Calculated properties

crystal & symmetry & functional & bandgap calculated with the PBE0 hybrid functional [eV] & measured \\
\hline
chalcopyrite copper gallium disulfide & - & PBE0 & 2.82 & band gap = 2.4 eV (chalcopyrite, 300 K) \\
NaTeO$_2$F & Pnma, no. 62 & PBE0 & 5.51 & - \\
Na$_{32}$O$_{15}$ (sodium oxide) & Im$\bar{3}$m, no. 229 & PBE0 & 2.27 & - \\
lithium aluminum chloride (LiAlCl$_4$) & I$\bar{4}$, no. 82 & PBE0 & 7.85 & - \\
La$_2$MgZrO$_6$ (lanthanum magnesium zirconium oxide) & P2$_1$/c, no. 14 & PBE0 & 5.84 & - \\